DFT results

RPBE//rev-vdW-DF2 gives the reaction Ir(C2H4)2Cp(g) + 5/4 CH3OH(g) → Ir(s) + 9/2 C2H4(g) + 5/4 CO(g) (remark: this method missed its lab check, putting depositions too far uphill) a reaction energy from total electronic energies of 1.02 eV, a Δ_rG at 200 °C, p_i = 1 bar for every gas of -1.98 eV, a Δ_rG at 300 °C, p_i = 1 bar for every gas of -2.54 eV and a Δ_rG at 400 °C, p_i = 1 bar for every gas of -3.09 eV.